Simulation summary

According to HSE06 hybrid DFT, a V_O-Hf_Al pair in alpha-Al₂O₃ (charge state 0, total spin 1/2, approximate point group C1) has a total aluminum spin population of 0.24 electrons, a total hafnium spin population of 0.53 electrons and a total oxygen spin population of 0.23 electrons. At the r2SCAN meta-GGA level, indium at the coincidence-lattice interface between the (001) faces of Cu and TiN (area per solute 0.83 nm², supercell with 13:9 surface cells, rotation angle 33.7°, in-plane strains in TiN of 1.5% and 1.5%) (remark: not checked against measurements; an idealized interface, with no sites tried inside the TiN) shows a segregation energy at the most stable site, relative to a substitutional site in bulk Cu (negative = favorable segregation) of -0.84 eV. At the LAK ΔSCF on r2SCAN geometries level, an In atom (with a share of the trapped electrons; neighbours O at 2.14, 2.27, 2.28, 2.37 and 2.38 Å; nearest metal Zn at 2.76 Å; 1.83 Å from the defect) at an O vacancy (charge 0; the missing O was bonded to 2 In and 2 Zn; nearest metals Zn at 1.6 Å, Zn at 1.8 Å, In at 1.8 Å, In at 2.5 Å and Zn at 3.7 Å) in amorphous In-Ga-Zn oxide (In:Ga:Zn = 3:1:1) (remark: not checked against measurements; a learned potential made the glass) shows an In 3d XPS binding energy shift vs. the mean over In atoms in the defect-free film of -0.12 eV. At the HSE06 hybrid DFT level, near-interfacial V_O in an amorphous La₂O₃/SiO₂ bilayer, both layers amorphous (site in the amorphous La₂O₃ film, 4.9 Å off interface 1, CN = 4 (La)) (remark: one site in one model; the glass itself may hold the carrier; includes a wider rearrangement of the stack; not converged with the cell's size; this method missed its lab check; includes rebonding) shows a vertical trap level E_T − E_V(a-La₂O₃) for charge +1 → 0 of 4.82 eV, an energy gained by relaxing the defect in charge state 0 from the geometry of charge state +1 of 0.90 eV, a vertical trap level E_T − E_V(a-La₂O₃) for charge 0 → +1 of 3.12 eV, an energy gained by relaxing the defect in charge state +1 from the geometry of charge state 0 of 0.80 eV and a configuration coordinate displacement ΔQ for the +1/0 transition of 7.5 amu^½ Å.